Calculated properties

## Ba$_3$Ge$_4$Te [Pnma]
HSE06 results
calculated E$_g$^dir: 1.73 eV
calculated SOC-corrected band gap: 1.59 eV

## Be$_2$SeS [Pna2$_1$]
HSE06 results
calculated E$_g$^dir: 4.52 eV
density: 3.43 g/cm^3
ΔE vs. competing phases: 16 meV/atom